Computed values

r²SCAN-D4//ωB97X-D3(BJ) run on gas-phase dissociative ionization e⁻ + Sn(NMe2) → Sn⁺ + NMe2 + 2 e⁻ (remark: not checked against measurements) finished: thermodynamic threshold energy at 0 K = 9.69 eV
CCSD(T)//ωB97X-D3(BJ) run on the gas-phase dissociative ionization e⁻ + CH3OO → O2⁺ + CH3 + 2 e⁻, parent molecule: methylperoxyl radical (remark: not checked against measurements) finished: thermodynamic threshold energy at 0 K = 13.32 eV
B2GP-PLYP-D3(BJ)//ωB97X-D3(BJ) run on the gas-phase dissociative electron attachment e⁻ + Ni(CO)3(N2) → Ni(CO)3⁻ + N2 (remark: not checked against measurements; spin-contaminated) finished: thermodynamic threshold energy at 0 K = -0.18 eV
B2GP-PLYP-D3(BJ)//ωB97X-D3(BJ) run on gas-phase dissociative ionization e⁻ + NEtMe2 → NMe2 + C2H5⁺ + 2 e⁻, parent molecule: ethyldimethylamine (remark: this method's mean absolute error is over its lab check's limit) finished: thermodynamic threshold energy at 0 K = 11.27 eV
r²SCAN-D4//ωB97X-D3(BJ) run on gas-phase electron-impact dissociative ionization Ru(NH2) + e⁻ → NH2⁺ + Ru + 2e⁻ (remark: not checked against measurements; an atom's spin-orbit lowering may be too small) finished: thermodynamic threshold energy at 0 K = 13.77 eV
B2GP-PLYP-D3(BJ)//ωB97X-D3(BJ) run on gas-phase dissociative ionization e⁻ + ZnMe(NHtBu) → Zn(NHtBu) + CH3⁺ + 2 e⁻ (remark: not checked against measurements) finished: thermodynamic threshold energy at 0 K = 12.95 eV
B2GP-PLYP-D3(BJ)//ωB97X-D3(BJ) run on formation of the CH2F⁺/CN⁻ ion pair in electron collisions with free CH2FCN molecules, parent molecule: fluoroacetonitrile (remark: not checked against measurements) finished: thermodynamic threshold energy at 0 K = 10.09 eV
r²SCAN-D4//ωB97X-D3(BJ) run on the gas-phase dissociative electron attachment e⁻ + AuCl(N2) → Au(N2) + Cl⁻ (remark: not checked against measurements; a ligand is only loosely held, with no true bond) finished: thermodynamic threshold energy at 0 K = 0.92 eV
ωB97M-V//ωB97X-D3(BJ) run on gas-phase dissociative ionization e⁻ + SeH(iPr) → Se(iPr) + H⁺ + 2 e⁻ (remark: not checked against measurements) finished: thermodynamic threshold energy at 0 K = 16.63 eV
B2GP-PLYP-D3(BJ)//ωB97X-D3(BJ) run on gas-phase dissociative ionization e⁻ + Rh(NH2)(chd) → Rh(NH2) + chd⁺ + 2 e⁻, chd: 1,3-cyclohexadiene (remark: not checked against measurements) finished: thermodynamic threshold energy at 0 K = 11.45 eV
CCSD(T)//ωB97X-D3(BJ) run on the gas-phase dissociative electron attachment e⁻ + SbH2(SMe) → SbH2 + SMe⁻ (remark: not checked against measurements) finished: thermodynamic threshold energy at 0 K = 0.53 eV
r²SCAN-D4//ωB97X-D3(BJ) run on gas-phase ion-pair formation e⁻ + SiMe3I → SiMe3⁺ + I⁻ + e⁻ (remark: not checked against measurements) finished: thermodynamic threshold energy at 0 K = 6.71 eV
PBE0-D3(BJ)//ωB97X-D3(BJ) run on the gas-phase dissociative ionization e⁻ + MnCp(NH2) → Mn(NH2)⁺ + Cp + 2 e⁻ (remark: not checked against measurements) finished: thermodynamic threshold energy at 0 K = 10.33 eV
r²SCAN-D4//ωB97X-D3(BJ) run on the gas-phase dissociative ionization e⁻ + AlCl2(OtBu) → AlCl2⁺ + OtBu + 2 e⁻ (remark: not checked against measurements) finished: thermodynamic threshold energy at 0 K = 12.62 eV
ωB97M-V//ωB97X-D3(BJ) run on gas-phase ion-pair dissociation e⁻ + CoFCl2 → CoCl2⁺ + F⁻ + e⁻ (remark: not checked against measurements) finished: thermodynamic threshold energy at 0 K = 10.12 eV
CCSD(T)//ωB97X-D3(BJ) run on dissociative attachment process e + IrF3Cl → F + IrF2Cl⁻ in the gas phase (remark: not checked against measurements; a ground state's spin is unsure) finished: thermodynamic threshold energy at 0 K = 0.25 eV
PBE0-D3(BJ)//ωB97X-D3(BJ) run on reaction TiF3(OH)(g) + e⁻ → TiF3(g) + OH⁻(g) (remark: not checked against measurements) finished: thermodynamic threshold energy at 0 K = 2.88 eV
B2GP-PLYP-D3(BJ)//ωB97X-D3(BJ) run on fragmentation of an isolated Sn(SH)2 molecule into Sn(SH)⁻ and SH upon electron attachment (remark: not checked against measurements) finished: thermodynamic threshold energy at 0 K = 2.01 eV
ωB97M-V//ωB97X-D3(BJ) run on gas-phase ion-pair formation e⁻ + Al(C5Me5)Me → Al(C5Me5)⁺ + CH3⁻ + e⁻ (remark: not checked against measurements) finished: thermodynamic threshold energy at 0 K = 8.09 eV
ωB97M-V//ωB97X-D3(BJ) run on the gas-phase dissociative electron attachment e⁻ + SnMeBr2 → SnBr2⁻ + CH3 (remark: not checked against measurements) finished: thermodynamic threshold energy at 0 K = -0.70 eV
PBE0-D3(BJ)//ωB97X-D3(BJ) run on the gas-phase dissociative ionization e⁻ + Si(vinyl)Cl2 → SiCl2⁺ + C2H3 + 2 e⁻ (remark: not checked against measurements) finished: thermodynamic threshold energy at 0 K = 11.96 eV
ωB97M-V//ωB97X-D3(BJ) run on gas-phase dissociative electron attachment e⁻ + MoO2MeCl → MoO2Me + Cl⁻ (remark: not checked against measurements) finished: thermodynamic threshold energy at 0 K = 0.87 eV
r²SCAN-D4//ωB97X-D3(BJ) run on gas-phase ion-pair formation e⁻ + HfPhCl3 → HfPhCl2⁺ (rearranged) + Cl⁻ + e⁻ (remark: not checked against measurements) finished: thermodynamic threshold energy at 0 K = 8.42 eV
CCSD(T)//ωB97X-D3(BJ) run on loss of Cl⁻ from RuHCl on gas-phase electron attachment to leave neutral RuH (remark: not checked against measurements; a ground state's spin is unsure) finished: thermodynamic threshold energy at 0 K = 0.01 eV